Simulation summary

W2Se3Te (space group P-3m1), P-3m1 order with 24% unlike pairs | rev-vdW-DF2 (remark: doubtful: it includes the strain energy of another functional's geometry) | energy relative to the P3m1 ordering with 6% unlike pairs: 1.140 meV atom⁻¹
trigonal ordered MoSe1.5Te0.5 (space group P-3m1) | r2SCAN+rVV10 (remark: doubtful: it includes the strain energy of another functional's geometry) | energy relative to the P3m1 ordering with 6% unlike pairs: 1.136 meV atom⁻¹